NaHf8Cu4Si8P4Te2Se2Cl (I4/mmm, no. 139) by r2SCAN+rVV10 -> magnetic moment per atom 0.0 μB/atom
Ag2BeSiO4 (Pc, no. 7) by r2SCAN -> incompressibility 138 GPa
Na2PdPtCuAg (P-1, no. 2) by r2SCAN -> enthalpy of formation -0.2 eV/atom
Li32Hf16AsN31 (P3m1) by r2SCAN -> incompressibility 134 GPa
TaPt intermetallic (P4/nmm, no. 129), (1 1 0) surface by r2SCAN -> work function Φ 4.8 eV
AgTaO3 (Pnma) by PBEsol -> modulus of rigidity (G) 62 GPa, modulus of elasticity in tension 168 GPa
nickel iridium silicide (NiIrSi4) (Aea2, no. 41) by r2SCAN -> r²SCAN adsorption energy of H -0.61 eV
lithium aluminum zirconium iodide (LiAlZr6I12) (R-3, no. 148) by r2SCAN+rVV10 -> incompressibility 27 GPa
cesium tin tungsten nitride (Cs2SnWN4) (I-4, no. 82) by r2SCAN+rVV10 -> ρ 6.31 g/cc, cohesive energy 4.56 eV/atom
RaNiC2 (P4/nmm) by r2SCAN -> weighted surface energy of the Wulff shape 0.55 J m⁻², surface area fraction of the dominant form on the equilibrium crystal shape 66 %, equilibrium morphology flatness 1, elongation ratio of the Wulff shape 2.06, sphericity (Wulff construction) 0.83, energy of formation for a particle 5 nanometres in size 0.056 eV/atom
BiW2Se3SBr2Cl (P-1, no. 2) by r2SCAN -> magnetic moment per atom 0.0 μB/atom
Li4Ba2CaSi2N6 (C2/m, no. 12) by r2SCAN -> volume per atom 13 Å³/atom
pyrochlore Lu2Ge2O7, ion: H, by: interstitial, directions: 3 by HSE06 (on a learned potential's structures, which DFT didn't relax again where its forces were small, with any size correction from that potential's own relaxations, and in HSE06's lattice) -> energy barrier for interstitial hydrogen migration in three dimensions with the HSE06 hybrid functional 0.69 eV
calcium yttrium manganese oxide (Ca2Y2Mn2O9) (P321, no. 150) by HSE06 -> theoretical band gap 4.0 eV
Gd2AlO3N (I4mm) by r2SCAN -> magnetic moment per atom 0.0 μB/atom
Cu5Be2B5Te12 (I-4, no. 82) by r2SCAN+rVV10 -> ρ 6.15 g/cc, decomposition energy (negative if stable) 126 meV/atom, cohesive energy 3.71 eV/atom